According to r2SCAN, an O atom (neighbours Ga at 1.82 Å (which has 3 O), In at 2.13 Å (5 O), In at 2.19 Å (6 O); 2.79 Å from the defect) at an O vacancy (charge +1; the missing O was bonded to 1 In and 2 Ga; nearest metals Ga at 1.8 Å, Ga at 2.0 Å, In at 2.5 Å, In at 3.2 Å and Ga at 3.7 Å) in amorphous phase of InGaZnO4 (3 K/ps quench) (remark: not checked against measurements; a learned potential made the glass; this form is never the stable one in HSE06) has a ¹⁷O isotropic hyperfine coupling constant of -24.9 MHz, a principal value of A(¹⁷O) with the smallest magnitude of -8.0 MHz, a ¹⁷O hyperfine tensor eigenvalue of second-largest magnitude of -8.5 MHz and a largest-magnitude principal value of the ¹⁷O hyperfine tensor of -58.1 MHz.